Calculated properties

- AlC₂N (No. 25): DFT (PBEsol) formation energy 0.34 eV per atom
- ScSb₃Se₂Te₄ (No. 6): PBE+D3(BJ) formation energy -0.49 eV per atom
- YPb₂Ge₂ (No. 164): DFT (PBE) formation energy -0.27 eV per atom
- MgZn₅O₆ (No. 8): DFT (PBE) formation energy -1.64 eV per atom
- AlC₆ (No. 191): optB88-vdW (remark: doubtful: it includes the strain energy of another functional's geometry) formation energy 0.34 eV per atom
- GdScAlN₃ (No. 44): PET-OMat-S+D3(BJ) (machine-learned potential) formation energy -1.55 eV per atom
- TaSbS5 (I4mm): DFT (PBEsol) (remark: doubtful: it relaxed to a cell whose proportions differ from the given one's by over 8%) formation energy -0.21 eV per atom
- CoAu₂Cu (No. 12): DFT (PBEsol) formation energy 0.23 eV per atom
- TiSi₃O₈ (No. 71): DFT (PBEsol) (remark: doubtful: it includes the strain energy of another functional's geometry) formation energy -2.75 eV per atom
- Ti3In2Ga3 (P-6m2): PET-OMat-S (machine-learned potential) formation energy -0.19 eV per atom
- IrAl3 (C2/m): PET-OMat-S (machine-learned potential) formation energy -0.49 eV per atom
- Ca₂MgH₄Bi₂O₁₀ (No. 2): r2SCAN meta-GGA (remark: doubtful: it includes the strain energy of another functional's geometry) formation energy -1.67 eV per atom